Simulation summary

According to r²SCAN+rVV10, the reaction O-H* + MoOCl4 → O-MoOCl3* + HCl at a full inhibitor layer of bis(dimethylamino)dimethylsilane (bound by SiMe2(NMe2)2 + H* → SiC4H12N* + C2H7N; 2.1 per nm²), less one molecule per cell, on amorphous SiO₂ with 4.1 OH/nm² (1.45 nm² cell) (remark: one patch of a glass that a learned potential made; the reference layer relaxed to a lower form; the slab has a lower form) has a Bader charge of the reacting O atom at the transition state of -1.43 e, a Bader charge of the reacting H atom at the transition state of 0.50 e, a Bader charge of the reacting Mo atom at the transition state of 2.38 e and a Bader charge of the reacting Cl atom at the transition state of -0.57 e. According to r²SCAN+rVV10, the reaction O-[C2H5]* + MoCl5 → O-MoCl4* + [C2H5]Cl at a full inhibitor layer of iodoethane (bound by EtI + H* → C2H5* + HI; 4.5 per nm²), less one molecule per cell, on amorphous Al₂O₃ with 7.2 OH/nm² (1.11 nm² cell) (remark: one patch of a glass that a learned potential made; the slab has a lower form) has a Bader charge of the reacting O atom at the transition state of -1.15 e, a Bader charge of the reacting C atom at the transition state of 0.05 e, a Bader charge of the reacting Mo atom at the transition state of 2.24 e and a Bader charge of the reacting Cl atom at the transition state of -0.52 e. At the r²SCAN+rVV10 level, the reaction O-H* + SnCl4 → O-SnCl3* + HCl on amorphous Si2N2O with 1.7 NH2, 3.4 OH and 3.4 NH per nm² (1.18 nm² cell) (remark: one patch of a glass that a learned potential made; the slab has a lower form) shows a Bader charge of the reacting O atom at the transition state of -1.45 e, a Bader charge of the reacting H atom at the transition state of 0.61 e, a Bader charge of the reacting Sn atom at the transition state of 2.20 e and a Bader charge of the reacting Cl atom at the transition state of -0.69 e. According to r²SCAN+rVV10, the etch step *IrO2 + *O → IrO3(g) (the Ir is an adatom, and takes O from the terrace) on Ir(111) with 1.0 O per nm² on its terrace (1.02 nm² cell) has a Bader charge of the reacting O atom at the transition state of -0.83 e. At the r²SCAN+rVV10 level, the etch step HCl(g) → Cl (on 1 Ga) + H (on 1 F) (HCl splitting its H-Cl bond, starting over Ga and O) on fluorinated β-Ga2O3(010), with 2.9 terminal F and 8.7 bridging F per nm² (1.37 nm² cell) (remark: the path only exchanges a proton, and ends with the molecule whole; the surface is metastable, as it has a lower form; charges from the smooth valence density) shows a Bader charge of the reacting O atom at the transition state of -1.27 e, a Bader charge of the reacting Ga atom at the transition state of 2.01 e, a Bader charge of the reacting Cl atom at the transition state of -0.48 e and a Bader charge of the reacting H atom at the transition state of 0.54 e. According to r²SCAN+rVV10, the reaction O-H* + SiMe2(NMe2)2 → O-SiMe2(NMe2)* + HNMe2 (SiMe2(NMe2)2 = bis(dimethylamino)dimethylsilane) on Cu₂O(100) with bridging OH at an areal density of 5.6/nm², standing in for copper's native oxide (1.43 nm² cell) has a Bader charge of the reacting O atom at the transition state of -1.19 e, a Bader charge of the reacting H atom at the transition state of 0.46 e, a Bader charge of the reacting Si atom at the transition state of 3.04 e and a Bader charge of the reacting N atom at the transition state of -1.34 e. At the r²SCAN+rVV10 level, the reaction [C5H6O2]H* + Hf(MeCp)2Me(OMe) → [C5H6O2]Hf(MeCp)2(OMe)* + CH4 (Hf(MeCp)2Me(OMe) = methoxo(methyl)bis(methylcyclopentadienyl)hafnium) at a full inhibitor layer of acetylacetone (enol) (bound by Hacac → C5H7O2* + ½ H2; 2.5 per nm²), less one molecule per cell, on clean ruthenium (0001) surface (1.57 nm² cell) shows a Bader charge of the reacting O atom at the transition state of -1.22 e, a Bader charge of the reacting H atom at the transition state of 0.47 e, a Bader charge of the reacting Hf atom at the transition state of 2.30 e and a Bader charge of the reacting C atom at the transition state of -0.49 e. At the r²SCAN+rVV10 level, the reaction O-H* + HfCp2Cl2 → O-Hf(C5H5)2Cl* + HCl (HfCp2Cl2 = dichlorobis(cyclopentadienyl)hafnium) at a full inhibitor layer of (dimethylamino)trimethylsilane (bound by SiMe3(NMe2) + H* → SiC3H9* + C2H7N; 2.5 per nm²) on amorphous HfO2 with 6.7 OH per nm² (1.19 nm² cell) (remark: one patch of a glass that a learned potential made) shows a Bader charge of the reacting O atom at the transition state of -1.25 e, a Bader charge of the reacting H atom at the transition state of 0.57 e, a Bader charge of the reacting Hf atom at the transition state of 2.26 e and a Bader charge of the reacting Cl atom at the transition state of -0.69 e. At the r²SCAN+rVV10 level, the reaction HfCl4 → HfCl3* + Cl* on amorphous TiO₂ with 4.1 OH/nm² (1.46 nm² cell) (remark: one patch of a glass that a learned potential made) shows a Bader charge of the reacting O atom at the transition state of -1.26 e, a Bader charge of the reacting Ti atom at the transition state of 2.31 e, a Bader charge of the reacting Hf atom at the transition state of 2.55 e and a Bader charge of the reacting Cl atom at the transition state of -0.62 e. At the r²SCAN+rVV10 level, the reaction O-[C3H9Si]* + MoO2Cl2 → O-MoO2Cl* + [C3H9Si]Cl at a full inhibitor layer of (dimethylamino)trimethylsilane (bound by SiMe3(NMe2) + H* → SiC3H9* + C2H7N; 3.4 per nm²), less one molecule per cell, on amorphous InGaZnO₄ with 6.9 OH/nm² (1.16 nm² cell) (remark: an unconfirmed saddle; one patch of a glass that a learned potential made; other bonds change too; the slab has a lower form) shows a Bader charge of the reacting O atom at the transition state of -1.34 e, a Bader charge of the reacting Si atom at the transition state of 2.96 e, a Bader charge of the reacting Mo atom at the transition state of 2.65 e and a Bader charge of the reacting Cl atom at the transition state of -0.64 e. At the r²SCAN+rVV10 level, the reaction C6H9* + H2O → hexyne + OH* at a full inhibitor layer of 3-hexyne (bound by hexyne → C6H9* + ½ H2; 3.4 per nm²) on clean tungsten (110) surface (1.48 nm² cell) shows a Bader charge of the reacting O atom at the transition state of -1.20 e and a Bader charge of the reacting H atom at the transition state of 0.46 e. According to r²SCAN+rVV10, the reaction [C5H7O2]* + Ru(tmm)(CO)3 → [C5H7O2]Ru(tmm)(CO)2* + CO (Ru(tmm)(CO)3 = tricarbonyl(trimethylenemethane)ruthenium) at a full inhibitor layer of acetylacetone (enol) (bound by Hacac + OH* → C5H7O2* + H2O; 3.1 per nm²) on amorphous Ta₂O₅ with 4.7 OH/nm² (1.27 nm² cell) (remark: an unconfirmed saddle; one patch of a glass that a learned potential made; the slab has a lower form) has a Bader charge of the reacting O atom at the transition state of -1.19 e, a Bader charge of the reacting Ru atom at the transition state of 0.91 e and a Bader charge of the reacting C atom at the transition state of 1.10 e. At the r²SCAN+rVV10 level, the reaction O-H* + MoO2Cl2 → O-MoO2Cl* + HCl at a full inhibitor layer of acetylacetone (enol) (bound by Hacac + OH* → C5H7O2* + H2O; 3.0 per nm²) on monoclinic ZrO₂(1̄11), hydroxylated (4.5 bridging OH per nm²) (1.33 nm² cell) shows a Bader charge of the reacting O atom at the transition state of -1.20 e, a Bader charge of the reacting H atom at the transition state of 0.45 e, a Bader charge of the reacting Mo atom at the transition state of 2.60 e and a Bader charge of the reacting Cl atom at the transition state of -0.49 e. According to r²SCAN+rVV10, the reaction O-H* + Hf(NMe2)4 → O-Hf(NMe2)3* + HNMe2 (Hf(NMe2)4 = tetrakis(dimethylamido)hafnium) at a full inhibitor layer of bis(dimethylamino)dimethylsilane (bound by SiMe2(NMe2)2 + H* → SiC4H12N* + C2H7N; 2.0 per nm²), less one molecule per cell, on β-Si₃N₄(0001) with 6.0 OH/nm² and 6.0 NH/nm² (1.50 nm² cell) (remark: an unconfirmed saddle; the slab has a lower form) has a Bader charge of the reacting O atom at the transition state of -1.53 e, a Bader charge of the reacting H atom at the transition state of 0.59 e, a Bader charge of the reacting Hf atom at the transition state of 2.39 e and a Bader charge of the reacting N atom at the transition state of -1.24 e.